First-principles data

## orthorhombic HfO2 (hafnium(IV) oxide) (space group Pca2_1, no. 29), nitrogen atom occupying an oxygen lattice site (N_O), Wyckoff 4a site, coordinated by 3 Hf and 1 O, mean neighbour distance 2.21 Å
DFT-HSE06 results
remark: a charge may not be stable; an unsure finite-size correction; the carriers may be the host's own; the host's gap may be too narrow; not checked against measurements
transition level above valence band (+5/+4): 0.06 eV
transition level below conduction band (+5/+4): 6.01 eV

## C (space group Fd-3m), interstitial H, net spin 0 μB at charge +1 and 1 μB at charge 0
DFT-HSE06 results
transition level above valence band (+1/0): 1.54 eV
transition level below conduction band (+1/0): 3.75 eV

## interstitial oxygen in amorphous indium gallium zinc oxide (In:Ga:Zn = 4:2:3), at a site where it rests at charge 0 as a peroxide ion, with O bonded to In at 2.12 Å, In at 2.20 Å, In at 2.55 Å, and O bonded to Zn at 1.94 Å, In at 2.18 Å, Ga at 2.23 Å
DFT-r2SCAN results
remark: a learned potential made the glass; not checked against measurements, and a related check on crystals missed; one site in one model; includes a lasting rearrangement of the glass
transition level above valence band (0/-2): 0.58 eV

## an adatom of Y on free-standing monolayer 2H-MoSe2
r2SCAN+rVV10 + spin-orbit coupling results
remark: such values missed their lab check
transition level above valence band (+2/+1): 0.00 eV
transition level below conduction band (+2/+1): 1.46 eV
transition level relative to the vacuum level (+2/+1): -5.48 eV

## substitutional vanadium at the W site with an adjacent H adatom in free-standing monolayer 2H-WSe2
r2SCAN+rVV10 + spin-orbit coupling results
remark: the same atoms are lower as another defect; such values missed their lab check
transition level above valence band (0/-1): 1.17 eV
transition level below conduction band (0/-1): 0.24 eV
transition level relative to the vacuum level (0/-1): -3.92 eV

## monoclinic zirconium(IV) oxide, silicon atom occupying a zirconium lattice site (Si_Zr), most favourable atomic arrangement for each defect charge
DFT-r2SCAN results
remark: not checked against measurements
transition level above valence band (0/-1): 3.91 eV
pressure coefficient of the transition level's height above the valence band (0/-1): 13 meV/GPa
pressure coefficient of the transition level's depth below the conduction band (0/-1): -12 meV/GPa

## an extra Al atom in amorphous TeO2, mean over cells' lowest sites
HSE06 on r2SCAN geometries results
remark: not checked against measurements; a learned potential made the glass; a charge between them is left out, as it didn't stay on the guest
transition level above valence band (+3/+1): 2.31 eV

## rhombohedral BaTiO3 (space group R3m), B on O's site
r2SCAN with HSE06 band edges results
remark: not converged with the cell's size; a charge may not be stable; an unsure finite-size correction; the host's gap is unsure
transition level above valence band (+5/-2): 3.49 eV
transition level below conduction band (+5/-2): 0.47 eV

## alpha-quartz SiO2 (space group P3221), interstitial As
G₀W₀@r2SCAN + r2SCAN relaxation energies results
remark: a lower state may be missing; the host's gap may be too narrow; not converged with the cell's size; not checked against measurements
transition level above valence band (0/-1): 6.85 eV
transition level above valence band (-1/-2): 8.60 eV

## zinc-blende ZnSe, zirconium atom occupying a zinc lattice site (Zr_Zn)
r2SCAN with HSE06 band edges results
remark: less sure for a partly filled d or f shell; the host's gap may be too narrow
transition level above valence band (+2/+1): 1.35 eV
transition level below conduction band (+2/+1): 1.07 eV
transition level above valence band (+1/0): 2.16 eV
transition level below conduction band (+1/0): 0.26 eV

## vacancy of S beside a vacancy of S across the layer in free-standing monolayer SnS (puckered)
r2SCAN+rVV10 + spin-orbit coupling results
remark: such values missed their lab check
transition level above valence band (+1/0): 0.55 eV
transition level below conduction band (+1/0): 1.24 eV
transition level relative to the vacuum level (+1/0): -4.41 eV
transition level above valence band (0/-1): 1.42 eV
transition level below conduction band (0/-1): 0.37 eV
transition level relative to the vacuum level (0/-1): -3.54 eV

## zinc-blende gallium monophosphide, copper atom occupying a gallium lattice site (Cu_Ga)
r2SCAN with HSE06 band edges results
remark: a charge may not be stable; less sure for a partly filled d or f shell; this method missed its lab check
transition level above valence band (0/-1): 0.22 eV
transition level below conduction band (0/-1): 2.04 eV
experiment: GaP (F-43m): defect level above the valence band = 0.68 eV (for Cu, acceptor), defect level above the valence band = 580 meV (for Cu, acceptor)

## monoclinic gallium sesquioxide, lithium–vacancy complex (Li_Ga–V_O), most favourable atomic arrangement for each defect charge
DFT-r2SCAN results
remark: one charge would lose its carrier to a band; not checked against measurements
transition level above valence band (+2/+1): -0.08 eV
pressure coefficient of the transition level's height above the valence band (+2/+1): -10 meV/GPa
pressure coefficient of the transition level's depth below the conduction band (+2/+1): 55 meV/GPa

## wurtzite aluminium nitride, interstitial iron (Fe_i)
r2SCAN with HSE06 band edges results
remark: a lower state may be missing; less sure for a partly filled d or f shell; an unsure finite-size correction; the host's gap may be too narrow
transition level above valence band (+3/+2): 0.45 eV
transition level below conduction band (+3/+2): 5.15 eV

## rutile germanium(IV) oxide (space group P4_2/mnm, no. 136), interstitial nitrogen (N_i)
DFT-HSE06 results
remark: a lower state may be missing; the host's gap may be too narrow; this method missed its lab check
transition level above valence band (+1/0): 1.71 eV
transition level below conduction band (+1/0): 2.09 eV
transition level above valence band (0/-1): 3.03 eV
transition level below conduction band (0/-1): 0.77 eV

## corundum (aluminum(III) oxide), yttrium atom occupying an aluminum lattice site (Y_Al), net spin moment: 1 μB for charge +1, 0 μB for charge 0
DFT-r2SCAN results
remark: one charge would lose its carrier to a band; depends on the cell's size; this method missed its lab check
transition level above valence band (+1/0): -0.07 eV
transition level below conduction band (+1/0): 7.22 eV

## S interstitial within a freestanding 2H-WS2 monolayer
dielectric-dependent range-separated hybrid r2SCAN results
remark: the same atoms are lower as another defect; a charge is only barely stable; such values missed their lab check
transition level above valence band (+2/+1): 0.01 eV
transition level below conduction band (+2/+1): 2.92 eV
transition level relative to the vacuum level (+2/+1): -6.42 eV
transition level above valence band (-1/-2): 2.89 eV
transition level below conduction band (-1/-2): 0.03 eV
transition level relative to the vacuum level (-1/-2): -3.54 eV

## HfSiO4 (space group I41/amd), Ru on Hf's site
G₀W₀@r2SCAN + r2SCAN relaxation energies results
remark: less sure for a partly filled d or f shell; an unsure finite-size correction; the host's gap may be too narrow; not converged with the cell's size; not checked against measurements
transition level above valence band (-2/-4): 6.65 eV

## 4H-SiC (space group P63mc), Mn on Si's site, on the hexagonal site of Si, net spin 2 μB at charge +1 and 3 μB at charge 0
DFT-r2SCAN results
remark: this method missed its lab check
transition level above valence band (+1/0): 0.99 eV
transition level below conduction band (+1/0): 1.62 eV

## rutile titanium(IV) oxide, nickel atom occupying a titanium lattice site (Ni_Ti)
r2SCAN with HSE06 band edges results
remark: less sure for a partly filled d or f shell; the host's gap is unsure; this method missed its lab check
transition level above valence band (0/-1): 1.01 eV
transition level below conduction band (0/-1): 2.37 eV
transition level above valence band (-1/-2): 1.26 eV
transition level below conduction band (-1/-2): 2.11 eV

## Sc adatom on a freestanding h-BN monolayer
dielectric-dependent range-separated hybrid r2SCAN results
remark: such values missed their lab check
transition level above valence band (+2/+1): 0.36 eV
transition level relative to the vacuum level (+2/+1): -7.49 eV
transition level above valence band (+1/0): 4.01 eV
transition level relative to the vacuum level (+1/0): -3.84 eV

## Ta on Mo's site in free-standing monolayer 2H-MoTe2
DFT-HSE06 results
remark: depends on the cell's size; such values missed their lab check
transition level above valence band (+1/0): -0.18 eV
transition level below conduction band (+1/0): 1.75 eV
transition level relative to the vacuum level (+1/0): -5.40 eV

## a vacancy of S in free-standing monolayer 1T-PtS2
r2SCAN+rVV10 results
remark: such values missed their lab check
transition level above valence band (+1/0): 0.17 eV
transition level below conduction band (+1/0): 1.90 eV
transition level relative to the vacuum level (+1/0): -6.51 eV
transition level above valence band (0/-1): 1.88 eV
transition level below conduction band (0/-1): 0.19 eV
transition level relative to the vacuum level (0/-1): -4.80 eV

## triclinic ordered GeSe0.75S0.25 (space group P-1, no. 2), chlorine atom occupying a sulfur lattice site (Cl_S), ordered alloy
HSE06 + a hydrogenic model with r2SCAN's band mass results
remark: this method missed its lab check
transition level above valence band (+1/0): 1.45 eV
transition level below conduction band (+1/0): 0.01 eV